Computed values

Calculations on ThTlTe2Br in P21/m with r2SCAN+SOC yield an electron band mass of 1.11 m_e.
Calculations on AcAt3 in #176 with DFT-HSE06 yield an electron band mass of 0.70 m_e.